Ag3 O2 Rb1 in Cccm, No. 66 | r2SCAN meta-GGA | theoretical band gap 1.4 eV